Calculated properties

Ge substituting for Bi in K2AuBi in Cmcm (1 in 8) was studied in r2SCAN+D3(BJ)-ATM, where its substitution energy E$_{sub}$ equals 1.09 eV.